DFT results

C16H16O2 (P21/c, No. 14)
functional: r2SCAN+rVV10 shifted to the HSE06 gap
long-wavelength limit of the optical refractive index n_∞: 2.37
high-frequency dielectric constant: 5.62
n(589 nm): 2.27
long-wavelength Δn: 1.493
birefringence value (Δn) at λ = 589 nm: 0.806
E_onset (direct absorption, α = 1/μm): 1.70 eV

C10H11N3O2 (P-1, No. 2)
functional: r2SCAN+rVV10 shifted to the HSE06 gap
long-wavelength limit of the optical refractive index n_∞: 2.01
high-frequency dielectric constant: 4.05
n(589 nm): 2.56
long-wavelength Δn: 0.979
birefringence value (Δn) at λ = 589 nm: 2.010
E_onset (direct absorption, α = 1/μm): 2.24 eV

Bi3AsO7 (C2221, No. 20)
functional: r2SCAN shifted to the HSE06 gap
long-wavelength limit of the optical refractive index n_∞: 2.40
high-frequency dielectric constant: 5.77
n(589 nm): 2.51
long-wavelength Δn: 0.044
birefringence value (Δn) at λ = 589 nm: 0.049
Abbe number (ν_d): 16

KAgCoBr4 (I-4, No. 82)
functional: r2SCAN+U+rVV10 shifted to the HSE06 gap
long-wavelength limit of the optical refractive index n_∞: 1.79
high-frequency dielectric constant: 3.22
n(589 nm): 1.84
long-wavelength Δn: 0.099
birefringence value (Δn) at λ = 589 nm: 0.111
Abbe number (ν_d): 25

Pb2WF8 (P-1, No. 2)
functional: r2SCAN+U+rVV10 shifted to the HSE06 gap
long-wavelength limit of the optical refractive index n_∞: 1.83
high-frequency dielectric constant: 3.36
n(589 nm): 1.88
long-wavelength Δn: 0.035
birefringence value (Δn) at λ = 589 nm: 0.043
E_onset (direct absorption, α = 1/μm): 3.34 eV

USn2S4 (Pbam, No. 55)
functional: r2SCAN+rVV10 shifted to the HSE06 gap
long-wavelength limit of the optical refractive index n_∞: 2.71
high-frequency dielectric constant: 7.33
n(589 nm): 2.99
long-wavelength Δn: 0.301
birefringence value (Δn) at λ = 589 nm: 0.523
E_onset (direct absorption, α = 1/μm): 1.70 eV

CsCaDyBr6 (P-31c, No. 163)
functional: r2SCAN+rVV10 shifted to the HSE06 gap
long-wavelength limit of the optical refractive index n_∞: 1.70
high-frequency dielectric constant: 2.88
n(589 nm): 1.73
long-wavelength Δn: 0.002
birefringence value (Δn) at λ = 589 nm: 0.003
Abbe number (ν_d): 33

K3NaTe4 (Immm)
functional: r2SCAN+rVV10 shifted to the HSE06 gap
long-wavelength limit of the optical refractive index n_∞: 2.17
high-frequency dielectric constant: 4.69
n(589 nm): 2.38
long-wavelength Δn: 0.760
birefringence value (Δn) at λ = 589 nm: 1.121
E_onset (direct absorption, α = 1/μm): 2.84 eV

Rb2Ce2US6 (C2/m, No. 12)
functional: r2SCAN+rVV10 shifted to the HSE06 gap
long-wavelength limit of the optical refractive index n_∞: 1.98
high-frequency dielectric constant: 3.94
n(589 nm): 2.04
long-wavelength Δn: 0.150
birefringence value (Δn) at λ = 589 nm: 0.176
E_onset (direct absorption, α = 1/μm): 2.75 eV

Sr2CoWO6 (C2/m)
functional: r2SCAN+U shifted to the HSE06 gap
long-wavelength limit of the optical refractive index n_∞: 2.15
high-frequency dielectric constant: 4.61
n(589 nm): 2.23
long-wavelength Δn: 0.012
birefringence value (Δn) at λ = 589 nm: 0.014
Abbe number (ν_d): 19

BaHo2CoO5 (Pnma, No. 62)
functional: r2SCAN+U shifted to the HSE06 gap
long-wavelength limit of the optical refractive index n_∞: 2.02
high-frequency dielectric constant: 4.08
n(589 nm): 2.06
long-wavelength Δn: 0.035
birefringence value (Δn) at λ = 589 nm: 0.040
Abbe number (ν_d): 35

Li4ZnMnO6 (C2)
functional: r2SCAN+U shifted to the HSE06 gap
long-wavelength limit of the optical refractive index n_∞: 3.39
high-frequency dielectric constant: 11.5
n(589 nm): 2.26
long-wavelength Δn: 0.654
birefringence value (Δn) at λ = 589 nm: 0.427
E_onset (direct absorption, α = 1/μm): 1.32 eV

Bi4(BO3)4(O2) (P-1)
functional: r2SCAN shifted to the HSE06 gap
long-wavelength limit of the optical refractive index n_∞: 2.05
high-frequency dielectric constant: 4.20
n(589 nm): 2.14
long-wavelength Δn: 0.173
birefringence value (Δn) at λ = 589 nm: 0.259
E_onset (direct absorption, α = 1/μm): 1.86 eV

Al2S3 (I41/amd)
functional: r2SCAN shifted to the HSE06 gap
long-wavelength limit of the optical refractive index n_∞: 2.36
high-frequency dielectric constant: 5.58
n(589 nm): 2.45
long-wavelength Δn: 0.009
birefringence value (Δn) at λ = 589 nm: 0.011
E_onset (direct absorption, α = 1/μm): 3.95 eV

Re2NS2Cl11 (C2/c, No. 15)
functional: r2SCAN+rVV10 shifted to the HSE06 gap
long-wavelength limit of the optical refractive index n_∞: 2.13
high-frequency dielectric constant: 4.55
n(589 nm): 2.46
long-wavelength Δn: 0.115
birefringence value (Δn) at λ = 589 nm: 0.475
E_onset (direct absorption, α = 1/μm): 2.11 eV

Tl2Ti2O5 (C2/m, No. 12)
functional: r2SCAN shifted to the HSE06 gap
long-wavelength limit of the optical refractive index n_∞: 2.27
high-frequency dielectric constant: 5.14
n(589 nm): 2.37
long-wavelength Δn: 0.205
birefringence value (Δn) at λ = 589 nm: 0.225
Abbe number (ν_d): 16

Gd2OS2 (P21/c, No. 14)
functional: r2SCAN shifted to the HSE06 gap
long-wavelength limit of the optical refractive index n_∞: 2.40
high-frequency dielectric constant: 5.77
n(589 nm): 2.51
long-wavelength Δn: 0.063
birefringence value (Δn) at λ = 589 nm: 0.074
Abbe number (ν_d): 17

Fr2TlScBr6 (Fm-3m, No. 225)
functional: r2SCAN+rVV10 shifted to the HSE06 gap
long-wavelength limit of the optical refractive index n_∞: 1.89
high-frequency dielectric constant: 3.56
n(589 nm): 1.94
Abbe number (ν_d): 21
E_onset (direct absorption, α = 1/μm): 4.15 eV
calculated optical absorption onset relative to E_g: 0.18 eV

CaVTeO6 (P-31c, No. 163)
functional: r2SCAN shifted to the HSE06 gap
long-wavelength limit of the optical refractive index n_∞: 1.95
high-frequency dielectric constant: 3.81
n(589 nm): 2.01
long-wavelength Δn: 0.165
birefringence value (Δn) at λ = 589 nm: 0.196
Abbe number (ν_d): 20

VO2 (C2/m, No. 12)
functional: r2SCAN+U shifted to the HSE06 gap
long-wavelength limit of the optical refractive index n_∞: 2.45
high-frequency dielectric constant: 6.02
n(589 nm): 2.68
long-wavelength Δn: 0.496
birefringence value (Δn) at λ = 589 nm: 0.668
E_onset (direct absorption, α = 1/μm): 2.71 eV
measured: VO2 (P21/c): refractive index 2.59, electronic permittivity 9.7

Ga2SeS2 (Imm2, No. 44)
functional: r2SCAN shifted to the HSE06 gap
long-wavelength limit of the optical refractive index n_∞: 2.43
high-frequency dielectric constant: 5.91
n(589 nm): 2.58
long-wavelength Δn: 0.100
birefringence value (Δn) at λ = 589 nm: 0.087
E_onset (direct absorption, α = 1/μm): 2.20 eV

Cs4U3NpS12 (Im-3m, No. 229)
functional: r2SCAN+rVV10 shifted to the HSE06 gap
long-wavelength limit of the optical refractive index n_∞: 2.92
high-frequency dielectric constant: 8.50
n(589 nm): 2.56
E_onset (direct absorption, α = 1/μm): 1.42 eV
calculated optical absorption onset relative to E_g: 0.09 eV
E_onset (direct absorption, α = 10/μm): 1.52 eV

(NH4)2Mn(SO4)F3 (P21/c, No. 14)
functional: r2SCAN+U+rVV10 shifted to the HSE06 gap
long-wavelength limit of the optical refractive index n_∞: 1.54
high-frequency dielectric constant: 2.37
n(589 nm): 1.56
long-wavelength Δn: 0.056
birefringence value (Δn) at λ = 589 nm: 0.059
Abbe number (ν_d): 52

BaYCuTe3 (P21/m)
functional: r2SCAN+rVV10 shifted to the HSE06 gap
long-wavelength limit of the optical refractive index n_∞: 2.75
high-frequency dielectric constant: 7.55
n(589 nm): 3.14
long-wavelength Δn: 0.126
birefringence value (Δn) at λ = 589 nm: 0.280
E_onset (direct absorption, α = 1/μm): 1.96 eV